Simulation summary

We ran PBEsol on Zr3Hf2Se10 (space group I4/mmm) (at 1.5 GPa) (remark: doubtful) and found that its electronic density of states near the Fermi level (within about 0.4 eV) is 0.420 states/eV per atom.